First-principles data

| Formula | Case | Functional | Remark | Result |
|---|---|---|---|---|
| a-Ga-Zn-O (cation ratio Ga:Zn = 1:1) | O atom (bonded to 2 Ga and 1 Zn; 3.49 Å from the defect) at interstitial H (charge -1; as H on metal; nearest metals Zn at 1.6 Å, Zn at 1.7 Å, Ga at 2.8 Å, Ga at 3.3 Å and Zn at 3.4 Å) | DFT-r2SCAN | such values missed their lab check; a learned potential made the glass; usually not the lowest form at this charge; includes a lasting rearrangement of the glass | ¹⁷O C_Q 4.62 MHz; electric-field-gradient (EFG) asymmetry η 0.68 |
| α-Al2O3 | Zn on the Al site next to Si on the Al site (Zn_Al–Si_Al), charge -1, spin 1/2, about C1 symmetry, nucleus: Zn with 6 O at 1.92 to 2.20 Å, part of the defect, 3.48 Å from the atom with the most spin | DFT-HSE06 | this charge is never the stable one | eQV_zz/h (⁶⁷Zn) 17.4 MHz; EFG asymmetry (Vxx − Vyy)/Vzz 0.14; net unpaired spin inside the atomic Voronoi polyhedron 0.003 electrons; Ns↑ − Ns↓ in the atom's PAW sphere 0.002 electrons; l = 1 component of the spin population in the atom's PAW sphere 0.001 electrons |